Computed values

## silver cadmium aluminum sulfide (AgCd<sub>2</sub>AlS<sub>4</sub>) (I-42m)
r2SCAN+rVV10 results
computed lowest direct bandgap: 1.83 eV